We ran PET-MAD-S 1.6 (machine-learned potential) on In$_{5}$GaAs$_{3}$Sb$_{3}$ (Pm) and found that its volume per atom is 30.6 A^3/atom.
When Lu$_{2}$Si$_{4}$TaNbO$_{16}$ (P$\bar{4}$m2) is calculated with DFT-PBEsol, the volume per atom is 10.7 A^3/atom.
We ran LAK on NaAgLi$_{2}$S$_{2}$ (P$\bar{4}$m2) and found that its volume per atom is 19.1 A^3/atom.
When Si6CSnGe4 (Cm) is calculated with GFN1-xTB (tight binding), the volume per atom is 21.1 A^3/atom.
When MgZnSiS$_{4}$ (Imma) is calculated with MACE-MPA-0 (machine-learned potential), the volume per atom is 19.0 A^3/atom.
When Co$_{3}$Si (P6$_{3}$/mmc) is calculated with r2SCAN+rVV10, the volume per atom is 10.1 A^3/atom.
When Na$_{2}$K$_{2}$HCl$_{3}$ (I4/mmm) is calculated with MACE-MPA-0 (machine-learned potential), the volume per atom is 26.3 A^3/atom.
We ran PET-MAD-S 1.6 (machine-learned potential) on GaAlB$_{2}$N$_{4}$ (P3m1) and found that its volume per atom is 8.4 A^3/atom.